First-principles data

At the HSE06 hybrid DFT level, CaPtGa6 (P4/mmm) shows a calculated VBM–CBM gap of 0.00 eV. At the HISS level, Ni7Co (R-3m) (remark: doubtful: the cell isn't fully relaxed) shows a calculated VBM–CBM gap of 0.00 eV.